{"formula": "α-quartz SiO2", "sg": "P3221, trigonal", "case": "defect pair of a Zr atom occupying a Si lattice site and a native O interstitial, charge +2, spin 1, about C1 symmetry, nucleus: O with 2 Si at 1.57 to 1.65 Å, 3.31 Å from the atom with the most spin", "xc": "DD-PBE0 on HSE06 geometries", "Fermi contact hyperfine coupling a_iso of ¹⁷O [MHz]": -3.04, "¹⁷O dipolar hyperfine coupling T (A∥ = a_iso + 2T) [MHz]": -1.14, "¹⁷O quadrupolar coupling constant CQ [MHz]": -5.30, "spin density integrated over the atom's Voronoi cell [electrons]": 0.009}
{"formula": "pristine C54 TiSi2(001)", "case": "O atom (in O4Ru; bonded to Ru, and to Si and Ti of the surface; one of 4 alike) of reacted RuO4 (split into O3Ru (on Si and Ti) and O (on Si and Ti)), coverage 0.64 per nm²", "xc": "r2SCAN ΔSCF on r2SCAN+rVV10 geometries", "remark": "its lab check passed, but had no case like this; the thin slab distorts; the surface is metastable, as it has a lower form; other products may be lower", "O 1s core-level binding energy relative to EF (calibrated against one experimental peak) [eV]": 530.46}
{"formula": "the reaction SiBr* + H* → HBr* + Si* on Mo(321)", "xc": "RPBE//rev-vdW-DF2", "remark": "probably too high; only an estimate, as no saddle converged", "activation energy Ea (reference: reactants adsorbed separately) [eV]": 1.84}
{"formula": "excess Na atom in BPSG with B:P:Si = 3:2:14", "case": "charge +1, mean over cells' lowest sites", "xc": "DFT-r2SCAN", "remark": "this method missed its lab check; the glass is a bond-switching model", "distance from Na to its nearest neighbor [Å]": 2.23}
{"formula": "TiN", "sg": "Fm-3m, cubic", "case": "carbon atoms randomly occupying nitrogen lattice sites, 5.8 per 100 lattice sites, or 12% of the N sites, atoms at rest, averaged over directions", "xc": "PBEsol + Kubo-Greenwood", "remark": "not checked against measurements", "ρ0 [uOhm cm]": 3.7, "ρ_res/c (c = defect concentration) [μΩ cm per % of sites]": 0.64}
{"formula": "CrB-type NiB", "xc": "r2SCAN + Boltzmann transport", "remark": "this method missed its lab check", "electron mean free path λ along a at 295 K, from the ρλ product and the phonon-limited resistivity [nm]": 12.3, "b-axis electron mean free path at 295 K, ρλ/ρph [nm]": 11.6, "phonon-limited electron mean free path at 295 K along the c axis, calculated as ρλ divided by the phonon-limited resistivity [nm]": 10.6, "a-axis electron mean free path at 295 K (current-weighted average) [nm]": 13.4, "λe along b (current-weighted, T = 295 K) [nm]": 12.2, "current-weighted electron mean free path along the c axis at 295 K [nm]": 11.8}
{"formula": "NiSi2", "sg": "Fm-3m, cubic", "case": "off-center Cl_Si", "xc": "RPBE + defect scattering theory", "remark": "not checked against measurements; the real crystal may never be dilute in its defects", "specific residual resistivity (dilute limit) [μΩ cm per at.%]": 22.3}
{"formula": "amorphous Si3N4 with 4.3 NH2 and 4.3 NH per nm²", "case": "reaction Ru(dmbd)(CO)3 → Ru(dmbd)(CO)2* + CO (Ru(dmbd)(CO)3 = tricarbonyl(2,3-dimethylbutadiene)ruthenium) at a full inhibitor layer of acetic acid (bound by AcOH + NH2* → C2H3O2* + NH3; 4.3 per nm²), less one molecule per cell,, 1.16 nm² cell", "xc": "rev-vdW-DF2//r2SCAN+rVV10", "remark": "not checked against measurements; an unconfirmed saddle; its edge-sharing tetrahedra may be unusually reactive; one patch of a glass that a learned potential made; the slab has a lower form", "ΔETS (vs. separated reactants) [eV]": 1.42, "Ea from the adsorbed state [eV]": 2.10, "transition-state destabilization by the inhibitor (positive if raised), inhibited minus uninhibited surface at their respective best sites [eV]": 0.38}